When MgIr2Si in Fm-3m, no. 225 is calculated with r2SCAN meta-GGA, the states at the Fermi level is 0.20 per eV per atom. We ran r2SCAN meta-GGA on MgZrNi2 in P4/mmm and found that its volume is 15.5 Å³/atom.